Calculated properties

We ran rMS-RPBEl on Rh₄GaAl₃ (P4/mmm) and found that its density of states within about 0.4 eV of the Fermi level is 0.338 states/eV per atom. We ran GGA-PBEsol on Sc substituting for Ti in TiMoMn4 (F-43m) (1 in 4) and found that its density of states within about 0.4 eV of the Fermi level is 1.437 states/eV per atom.